formula; space group; case; theory; result
monoclinic KMn₃O₆; Cm; temperature: 300; Boltzmann equation in r2SCAN+U; "mean width of the phonons, as a share of their frequency, at 300 K by the Boltzmann equation in r2SCAN+U 1.28 %; share of the lattice thermal conductivity that is tunnelling between modes at 300 K by the Boltzmann equation in r2SCAN+U 2.84 %"
orthorhombic Cr₂O(PO₄); Pnma; temperature: 300, grain: 50; Boltzmann equation in r2SCAN+U; "mean width of the phonons, as a share of their frequency, at 300 K by the Boltzmann equation in r2SCAN+U 1.30 %; share of the lattice thermal conductivity that is tunnelling between modes at 300 K by the Boltzmann equation in r2SCAN+U 6.00 %"
tetragonal CuMg₃₀MnO₃₂; P4/mmm; -; Boltzmann equation in r2SCAN+U; mean width of the phonons, as a share of their frequency, at 300 K by the Boltzmann equation in r2SCAN+U 0.88 %
monoclinic MgV₃O₈; P2₁/c; -; Boltzmann equation in r2SCAN+U; mean width of the phonons, as a share of their frequency, at 300 K by the Boltzmann equation in r2SCAN+U 3.50 %
triclinic Fe₈O₉; P1̄; -; Boltzmann equation in r2SCAN+U; mean width of the phonons, as a share of their frequency, at 300 K by the Boltzmann equation in r2SCAN+U 3.72 %
TiV2O4; Cmmm; temperature: 300; Boltzmann equation in r2SCAN+U; "mean width of the phonons, as a share of their frequency, at 300 K by the Boltzmann equation in r2SCAN+U 4.02 %; share of the lattice thermal conductivity that is tunnelling between modes at 300 K by the Boltzmann equation in r2SCAN+U 2.69 %"
monoclinic ScV₂O₆; Cm; temperature: 300; Boltzmann equation in r2SCAN+U; mean width of the phonons, as a share of their frequency, at 300 K by the Boltzmann equation in r2SCAN+U 3.06 %
MgCoO2; P21/m; -; Boltzmann equation in r2SCAN+U; mean width of the phonons, as a share of their frequency, at 300 K by the Boltzmann equation in r2SCAN+U 1.40 %
Ni34Re3O40; I4/mmm; -; Boltzmann equation in r2SCAN+U; mean width of the phonons, as a share of their frequency, at 300 K by the Boltzmann equation in r2SCAN+U 1.74 %
rhombohedral Ni₃WO₆; R3̄; temperature: 300; Boltzmann equation in r2SCAN+U; mean width of the phonons, as a share of their frequency, at 300 K by the Boltzmann equation in r2SCAN+U 11.41 %
orthorhombic Mg₁₁Mn₂O₁₃; Immm; -; Boltzmann equation in r2SCAN+U; mean width of the phonons, as a share of their frequency, at 300 K by the Boltzmann equation in r2SCAN+U 1.10 %
triclinic Fe₃Ga₂(PO₄)₄; P1̄; temperature: 300; Boltzmann equation in r2SCAN+U; "mean width of the phonons, as a share of their frequency, at 300 K by the Boltzmann equation in r2SCAN+U 3.40 %; share of the lattice thermal conductivity that is tunnelling between modes at 300 K by the Boltzmann equation in r2SCAN+U 18.17 %"